{"compound": "Ni2YbAsP", "space_group": "No. 42", "method": "MACE-MPA-0 (machine-learned potential)", "elastic Debye temperature [K]": 330.0}
{"compound": "Hg2Ag4Ge2Te3SSe4", "space_group": "No. 1", "method": "PET-OMat-S+D3(BJ) (machine-learned potential)", "highest zone-centre vibration of the computed cell [cm⁻¹]": 313.1, "energy of mixing from Ag2HgGeS2Se2 and Ag2HgGeTe2Se2 in the C2 structure [meV/atom]": 8.064}